{"compound": "fcc Pt", "method": "vdW-DF2", "D(E) averaged from about 0.4 eV below to about 0.4 eV above E_F [states/eV per atom]": 1.542}
{"compound": "NiAs-type MnAs", "measured": "ordered moment 2.7 μB (NiAs type, powder, for Mn, 293 K, magnetic form factor extrapolated to zero scattering vector, neutron diffraction)", "method": "PBEsol", "D(E) averaged from about 0.4 eV below to about 0.4 eV above E_F [states/eV per atom]": 0.733, "spin polarisation in the vicinity of the Fermi level [%]": -18.28, "maximum spin magnetic moment on a single atom [Bohr magnetons]": 2.821}
{"compound": "Zr8C3N5", "space_group": "No. 8", "system": "oxygen at the nitrogen position (site 2 of 5), 10% O doping", "method": "vdW-DF2", "D(E) averaged from about 0.4 eV below to about 0.4 eV above E_F [states/eV per atom]": 0.278}
{"compound": "W2MoGe2Si4", "space_group": "No. 8", "method": "PBEsol", "D(E) averaged from about 0.4 eV below to about 0.4 eV above E_F [states/eV per atom]": 0.172}
{"compound": "TaSiC2", "space_group": "No. 186", "system": "indium at the silicon position, 1 out of 8", "method": "PBEsol", "D(E) averaged from about 0.4 eV below to about 0.4 eV above E_F [states/eV per atom]": 0.317}
{"compound": "Sn6Ge5Si", "space_group": "No. 1", "system": "neutral missing germanium atom (site 4 of 5), supercell size: 24 atoms", "method": "r2SCAN+rVV10", "D(E) averaged from about 0.4 eV below to about 0.4 eV above E_F [states/eV per atom]": 0.182}
{"compound": "Y2RhZn", "space_group": "No. 123", "method": "vdW-DF-cx", "D(E) averaged from about 0.4 eV below to about 0.4 eV above E_F [states/eV per atom]": 0.690}
{"compound": "CoAl2", "space_group": "No. 164", "system": "zinc at the cobalt position, 25% Zn doping", "method": "PBE", "D(E) averaged from about 0.4 eV below to about 0.4 eV above E_F [states/eV per atom]": 0.652, "spin polarisation in the vicinity of the Fermi level [%]": -35.10, "net spin magnetization integrated over the cell [Bohr magnetons]": 3.609, "maximum spin magnetic moment on a single atom [Bohr magnetons]": 1.456}
{"compound": "In3Al2GaAs3Sb3", "space_group": "No. 157", "method": "PBEsol", "D(E) averaged from about 0.4 eV below to about 0.4 eV above E_F [states/eV per atom]": 0.108, "ΔH_mix relative to InGaAsSb (P3m1) and InAlAsSb (P3m1) [meV/atom]": 1.441}
{"compound": "B4N3As", "space_group": "No. 25", "system": "germanium at the boron position (next to 4 N), 12.5% Ge doping", "method": "GFN1-xTB (tight binding)", "D(E) averaged from about 0.4 eV below to about 0.4 eV above E_F [states/eV per atom]": 0.150}
{"compound": "MnP-type PdSi", "space_group": "Pnma", "method": "PBEsol", "D(E) averaged from about 0.4 eV below to about 0.4 eV above E_F [states/eV per atom]": 0.272}
{"compound": "(100)-oriented Li2Mg surface", "space_group": "No. 63", "system": "4.9 Å thick film", "method": "PBEsol", "D(E) averaged from about 0.4 eV below to about 0.4 eV above E_F [states/eV per atom]": 0.573}